DFT results

DFT (PBEsol) run on CdAl₂Te₄ (I422) finished: formation energy per atom = -0.23 eV per atom
DFT (r2SCAN) run on Ge4AsP3Se4 (P1) (remark: doubtful: it includes the strain energy of another functional's geometry) finished: enthalpy of mixing ΔH_mix from the C2/m end members GeAsSe and GePSe = 3.280 meV/atom
DFT (PBEsol) run on RbMgZnBO3Br2 (R3) finished: formation energy per atom = -2.06 eV per atom
SCAN+rVV10 run on MgHfZnGa (Pmmm) finished: mean density of states in a window of roughly ±0.2 eV centred on EF = 0.322 states/eV per atom, mean Fermi speed = 6.699 10⁵ m/s